Simulation summary

hydroxylated bixbyite Y2O3(111), with 3.1 bridging OH per nm², C atom (in C5HF6O2; bonded to H and 2 C) of reacted hexafluoroacetylacetone (enol) (split into C5HF6O2 (on Y) and H (on O)), coverage 0.52 per nm² by HSE06 ΔSCF on r2SCAN+rVV10 geometries (remark: not checked against measurements; other products may be lower; less sure, as electrons probably drifted into a level that the hole pulls down) → chemical shift ΔE_b of the C 1s binding energy relative to the C site bonded to H and 2 C in gas-phase hfacH -2.47 eV
amorphous In-Zn oxide (In:Zn = 1:3), Zn atom (bonded to 4 O; 2.90 Å from the defect) at interstitial H (charge -1; as a hydroxyl; nearest metals Zn at 2.4 Å, Zn at 2.9 Å, In at 2.9 Å, Zn at 2.9 Å and In at 3.0 Å) by DFT (r2SCAN) (remark: such values missed their lab check; a learned potential made the glass; it may ionize in a larger cell; metals trap two of the electrons, and in HSE06 such forms are almost never as stable as charge +1; includes a lasting rearrangement of the glass) → ⁶⁷Zn NQCC (C_Q) 18.2 MHz, asymmetry parameter η of the electric field gradient tensor 0.63
a parallel bilayer of GaSe-type InS in AbbA BccB stacking, sites lettered from the bottom, anions in capitals by r2SCAN+rVV10 (remark: not checked against measurements) → change in electrostatic potential from the bottom vacuum to the top vacuum 17.1 mV, difference in mean electrostatic potential at the atomic sites (upper layer minus lower) 16.4 mV, interlayer charge transfer (electrons moved from the lower to the upper layer) -0.01 ×10¹² cm⁻²
Si(110) with a monolayer of H (one on each outermost Si atom), etch step (*Si)(*SiH)2Si• + XeF2(g) → (*Si)(*SiH)2SiF + XeF(g) (the dangling bond taking F from XeF2), periodic slab with a lateral area of 1.25 nm² by transition-state theory on r2SCAN+rVV10 (remark: this method missed its lab check on barriers; a barrierless path may exist; semilocal DFT tends to lower or remove radicals' barriers) → log10 of the elementary-step rate per free surface site in s⁻¹ from the gas at p = 1 Torr and T = 600 °C 4.4